oxygen on Ru(0001) at +2% strain, after 30 L of O2 at 400 K by the mean of r²SCAN and BEEF-vdW => differential adsorption energy ΔE$_{diff}$ of the last O adatoms -2.01 eV, integral adsorption energy per O atom -2.48 eV
surface oxygen on a monolayer Ru film on Pt(111) after 1 × 10⁻⁶ Torr·s of O$_2$ at 600 K by PET-MAD (a learned potential) => differential adsorption energy ΔE$_{diff}$ of the last O adatoms -4.16 eV, integral adsorption energy per O atom -4.19 eV